{"formula": "the reaction Ti(CH3NCH2)(N(CH3)2)3* → Ti(N(CH3)2)3* + CH3NCH2* on Si/Ti-terminated C54-TiSi2(131) (axes a < b < c)", "xc": "optB88-vdW//rev-vdW-DF2", "remark": "the same calculation in rev-vdW-DF2 missed its lab check", "forward activation barrier from the adsorbed reactant [eV]": 0.27}
{"formula": "elementary step SiH₂N(CH₃)₂* → SiHN(CH₃)₂* + H* on the Si-terminated (210) surface of HfSi (cell with b < c < a)", "xc": "rev-vdW-DF2", "remark": "this method missed its lab check", "forward activation barrier from the adsorbed reactant [eV]": 0.29}
{"formula": "reaction Ru(C2H5)Cp(CO)2* → Ru(CH3CH)Cp(CO)2* + H* on Ru(10-15) precovered with 11.8 H per nm²", "case": "lateral cell area: 1.69 nm²", "xc": "optB88-vdW//rev-vdW-DF2", "remark": "the same calculation in rev-vdW-DF2 missed its lab check on clean surfaces' barriers", "forward activation barrier from the adsorbed reactant [eV]": 0.19, "transition-state level on the energy profile, with the gas-phase reactant as zero [eV]": -1.70}
{"formula": "H elimination from adsorbed SiHCl₃ to adsorbed SiCl₃ on Si-terminated IrSi(011) (lattice axes b < a < c) carrying 5.1 F/nm²", "case": "lateral cell area: 1.57 nm²", "xc": "r²SCAN+rVV10//rev-vdW-DF2", "remark": "the same calculation in rev-vdW-DF2 missed its lab check on clean surfaces' barriers", "forward activation barrier from the adsorbed reactant [eV]": 0.35, "difference in gas-referenced transition-state energy between the covered and clean surfaces (covered − clean) [eV]": 0.29}
{"formula": "SiCl₂* dissociation to SiCl* + Cl* at the (100) surface of rhodium", "xc": "RPBE//rev-vdW-DF2", "remark": "the saddle is mainly another motion than the bond's breaking", "forward activation barrier from the adsorbed reactant [eV]": 0.24, "transition-state level on the energy profile, with the gas-phase reactant as zero [eV]": -2.40}
{"formula": "the reaction AlH3(N(CH3)3)* → AlH2(N(CH3)3)* + H* on Al-terminated RuAl(100) precovered with 1.9 chd per nm²", "case": "1.61 nm² cell, chd: 1,3-cyclohexadiene", "xc": "RPBE//rev-vdW-DF2", "forward activation barrier from the adsorbed reactant [eV]": 0.77, "transition-state level on the energy profile, with the gas-phase reactant as zero [eV]": -0.39}
{"formula": "reaction Co(acac)3* → Co(CH3C(O)CHC(CH2)O)(acac)2* + H* on Si-terminated CoSi2(111) precovered with 4.0 CH3 per nm²", "case": "1.49 nm² cell, acac: acetylacetonate", "xc": "RPBE//rev-vdW-DF2", "remark": "the reactant is unbound in this method, so this means little", "forward activation barrier from the adsorbed reactant [eV]": 2.13}
{"formula": "dissociation of adsorbed CH₃CH₂I into adsorbed C₂H₅ and I on PF₃-precovered Ir(111) (2.9 PF₃ per nm²)", "case": "lateral cell area: 1.03 nm²", "xc": "rev-vdW-DF2", "remark": "this method missed its lab check on clean surfaces' barriers", "forward activation barrier from the adsorbed reactant [eV]": 0.65, "E_TS − E(separately adsorbed products) [eV]": 1.83, "difference in gas-referenced transition-state energy between the covered and clean surfaces (covered − clean) [eV]": 0.37}
{"formula": "reaction Al(N(CH3)2)2I* → Al(N(CH3)2)I* + N(CH3)2* on Al/Cu-terminated η2-CuAl(001) (axes b < c < a)", "xc": "r²SCAN+rVV10//rev-vdW-DF2", "remark": "the same calculation in rev-vdW-DF2 missed its lab check; the barrier may be too low, as DFT didn't follow the whole path", "forward activation barrier from the adsorbed reactant [eV]": 1.11, "transition-state level on the energy profile, with the gas-phase reactant as zero [eV]": -2.29}
{"formula": "the reaction AlCl3* → AlCl2* + Cl* on Al/Rh-terminated RhAl(110) precovered with 11.9 F per nm²", "case": "1.01 nm² cell", "xc": "rev-vdW-DF2", "remark": "this method missed its lab check on clean surfaces' barriers; the surface itself rearranges; the layer rearranges into a lower form than its reference; an adsorbed state may be short-lived; it may split as it lands; counts from the reactant's rearranged layer; may include a further rebuilding of the surface", "forward activation barrier from the adsorbed reactant [eV]": 0.04}
{"formula": "reaction Ti(N(CH3)2)2Cl2* → Ti(CH3NCH2)(N(CH3)2)Cl2* + H* on Si/Ti-terminated Ti5Si3(0001)", "xc": "RPBE//rev-vdW-DF2", "remark": "the program warned about an electronic state; the barrier may be far too high, as the path may not begin at the reactant's lowest pose; it probably has a faster way to split", "forward activation barrier from the adsorbed reactant [eV]": 0.71, "transition-state level on the energy profile, with the gas-phase reactant as zero [eV]": -0.48}
{"formula": "dissociation of adsorbed AlH₃Cl into AlH₃* and Cl* on Al-terminated Ni₂Al₃(101̄1)", "xc": "rev-vdW-DF2", "remark": "this method missed its lab check", "forward activation barrier from the adsorbed reactant [eV]": 0.28}
{"formula": "elementary step Si₃H₈* → SiH₃SiH₂SiH₂* + H* on RuSi(110) (CsCl structure, Ru/Si termination) precovered with 12.3 F nm⁻²", "case": "lateral cell area: 0.97 nm²", "xc": "RPBE//rev-vdW-DF2", "remark": "the surface itself rearranges; the layer rearranges into a lower form than its reference; an adsorbed state may be short-lived; it may split as it lands; the layer has a lower arrangement that the search missed; counts from the reactant's rearranged layer; may include a further rebuilding of the surface; the reactant is unbound in this method, so this means little; the top lies below the separated reactants or products", "forward activation barrier from the adsorbed reactant [eV]": 0.45}
{"formula": "reaction CH₄* → CH₃* + H* on Al/Sc-terminated Al₃Sc(111) precovered with 8.6 CH₃ per nm²", "case": "lateral cell area: 1.16 nm²", "xc": "RPBE//rev-vdW-DF2", "remark": "the reactant is unbound in this method, so this means little", "forward activation barrier from the adsorbed reactant [eV]": 2.45}
{"formula": "CCCHC(C)O* → CCCHCC* + O* on Al/Cu-terminated θ-CuAl₂(101)", "xc": "r²SCAN+rVV10//rev-vdW-DF2", "remark": "the same calculation in rev-vdW-DF2 missed its lab check; the surface itself rearranges; a much lower path may exist", "forward activation barrier from the adsorbed reactant [eV]": 1.20}
{"formula": "the reaction Al(CH3CH(CH2)CH3)F2* → AlF2* + CH3CH(CH2)CH3* on Al-terminated D023-ZrAl3(110)", "xc": "optB88-vdW//rev-vdW-DF2", "remark": "the same calculation in rev-vdW-DF2 missed its lab check", "forward activation barrier from the adsorbed reactant [eV]": 0.60, "transition-state level on the energy profile, with the gas-phase reactant as zero [eV]": -1.61}